Calculated properties

amorphous Si36N22C28H54 (SiCN:H, [H] = 39 at.%), reaction Si-H + H2O → Si-OH + H2 of one molecule with one Si-H bond, single representative site, d(Si–H) = 1.49 Å, attacked Si coordination: 1 H + 3 C, leaving H coordination: 1 Si / rev-vdW-DF2 on r²SCAN+rVV10 geometries (remark: barely checked against measurements; the glass is a bond-switching model; probably about 0.2 eV too low, to judge by coupled cluster on molecules) / transition-state energy relative to the gas-phase molecule and pristine glass 1.40 eV / transition-state energy above the molecule's lowest state beside the bond 1.65 eV